With binary-encounter-Bethe (BEB) theory on Hartree-Fock orbitals with an ωB97M-V threshold, we obtain for gaseous Ni(CO)2(PH3) (name: dicarbonyl(phosphine)nickel) (remark: not checked against measurements; its ionization threshold is unsure; Hartree-Fock's electronic state may differ from DFT's) a k_ion (Maxwellian electrons, kBT = 2 eV) of 3.2e-16 m³/s, a k_ion (Maxwellian electrons, kBT = 3 eV) of 2.1e-15 m³/s, a k_ion (Maxwellian electrons, kBT = 5 eV) of 1.3e-14 m³/s and a k_ion (Maxwellian electrons, kBT = 10 eV) of 7.1e-14 m³/s.
Calculations on Cl2 on an initially clean (110) surface of NiAl (coverage 1.08 per nm², reacted: split into 2 × Cl (on Al and Ni), 1 Cl-Cl bond opened) with RPBE yield a shortest bond from adsorbate Cl to surface Al of 2.39 angstrom.
Calculations on the first transition state in the aqueous oxidation of the Si-Ge bond of SiH2(OH)-Ge(GeH3)3 (a cluster model of SiGe) by H2O2 (3 further explicit waters, etchant at 1 mol/L, multistep oxidation; at this point: Si-O forms and 2 H transfers) with ωB97M-V/SMD//B3LYP-D4 yield a Si–Ge(leaving group) Wiberg bond index of 0.84, an IAO atomic charge at the Si centre of 0.94 e, a charge of the departing Ge atom in the intrinsic atomic orbital basis of -0.20 e and a Si-O Wiberg bond order (forming bond) of 0.42.
With HSE06, we obtain for a regular Si-Si bond near the interface of SiO2 on Si(001) under 1.5% biaxial compression (1.6 Å inside Si, measured from interface 1, 1 O + 3 Si bonded) (remark: one site in one model; shallow levels aren't counted) a thermodynamically stable charge state across the entire band gap of Si of 0.00 e.